Calculated properties

rhombohedral ordered ZnS0.5Se0.25Te0.25 in R3m by AM05 (remark: doubtful: it includes the strain energy of another functional's geometry) -> formation energy -0.4 eV per atom